RPBE//r2SCAN+rVV10 run on ZnF2(110), ligand transfer F* + Zn(CH3)2 → CH3* + ZnF(CH3), which hands CH3 to a top Zn atom (originally bonded to 5 F), 1.65 nm² cell (remark: r2SCAN+rVV10 missed its lab check on barriers) finished: activation barrier (from the adsorbed state) = 0.28 eV, transition-state energy (relative to the separated reactants) = 0.40 eV, reverse barrier (from the adsorbed products) = 0.09 eV, overall barrier (largest rise from any state to a later one, desorption included) = 1.04 eV
HSE06-D3(BJ)//r2SCAN+rVV10 run on unpassivated GaP(110) surface, etch step PF3(g) → F (on 1 Ga) + PF2 (on 1 P) (PF3 breaking its P-F bond), 1.25 nm² cell (remark: not checked against measurements) finished: activation barrier (from the adsorbed state) = 0.65 eV, transition-state energy (relative to the separated reactants) = 0.05 eV, reverse barrier = 0.39 eV, overall barrier (largest rise from any state to a later one) = 0.65 eV